α-quartz SiO2(0001) surface with 9.7 F atoms/nm², etch step (*O)SiF3 + ClF3(g) → *OClF2 + SiF4(g) (ClF3 breaking the last Si-O back bond; once the site has reacted with 1 HF), cell area 1.44 nm² | r²SCAN+rVV10 (remark: the saddle covers only a later part of the step) | zero-point contribution to the activation barrier measured from the adsorbed reactant 0.01 eV | zero-point energy difference, transition state minus isolated reactants 0.03 eV